First-principles data

Task: estimate the RPBE result for O diffusion along the (10-12)[1-210] symmetric tilt grain boundary in hcp Ti (remark: the same calculation in r2SCAN missed its lab check; not relaxed in its magnetic state).
Answer: diffusion barrier of interstitial O along [1-210] 1.27 eV and diffusion barrier of interstitial O along [10-1-1] 1.53 eV

Task: estimate the DFT-PBEsol result for O diffusion along the Σ19 (331)[1-10] symmetric tilt grain boundary in fcc Cu (remark: the same calculation in r2SCAN missed its lab check).
Answer: diffusion barrier of interstitial O along [1-10] 0.15 eV and diffusion barrier of interstitial O along [11-6] 1.29 eV

Q: What does RPBE give for O diffusion along the coincidence interface of Mo(110) with Si-terminated 3C-SiC(111) (periodic interface cell with 6:5 surface cells, 19.5° between the lattices, SiC strain 2.3% × 0.2%) (remark: the same calculation in r2SCAN missed its lab check; an idealized interface)?
A: The diffusion barrier of interstitial O along [-111] is 1.50 eV and the diffusion barrier of interstitial O along [1-12] is 1.62 eV.

Q: What does RPBE+D4 give for volume diffusion of oxygen in ruthenium (remark: the same calculation in r2SCAN missed its lab check)?
A: The energy barrier for interstitial O migration is 0.96 eV.

Task: estimate the RPBE+D4 result for O diffusion along the coincidence interface of Ir(111) with two sheets of graphene (lattice-matched at 13:16 surface cells with a 13.9° twist, mismatch strain of -0.5% and -0.5% taken up by graphene) (remark: the same calculation in r2SCAN missed its lab check; an idealized interface).
Answer: diffusion barrier of interstitial O along [-101] 0.76 eV and diffusion barrier of interstitial O along [1-21] 0.76 eV

Q: What does RPBE give for O diffusion in the Σ9 symmetric tilt grain boundary of fcc Ir with (221) boundary plane and [1-10] tilt axis (remark: the same calculation in r2SCAN missed its lab check)?
A: The diffusion barrier of interstitial O along [1-10] is 0.23 eV and the diffusion barrier of interstitial O along [11-4] is 1.84 eV.

Task: estimate the DFT-PBEsol result for O diffusion along the coincidence interface of Rh(111) with N-terminated TiN(111) (matched at 16:13 surface cells, rotated by 13.9°, TiN strained by -0.4% and -0.4%) (remark: the same calculation in r2SCAN missed its lab check; an idealized interface; metastable, as the host can rebuild around the defect).
Answer: diffusion barrier of interstitial O along [-101] 1.36 eV and diffusion barrier of interstitial O along [1-21] 1.36 eV

Q: What does DFT-r2SCAN give for O diffusion along the coincidence interface of Ru(0001) with Si-terminated 3C-SiC(111) (periodic interface cell with 4:3 surface cells, 30° between the lattices, SiC strain 1.4% × 1.4%) (remark: this method missed its lab check; an idealized interface)?
A: The diffusion barrier of interstitial O along [2-1-10] is 1.76 eV and the diffusion barrier of interstitial O along [01-10] is 1.76 eV.